Calculated properties

* Si diffusion along the Σ3(112)[1-10] symmetric tilt GB in fcc Ir: DFT-r2SCAN (remark: this method missed its lab check; may depend on the cell's width) diffusion barrier of the Si interstitial or interstitialcy along [11-1] 3.22 eV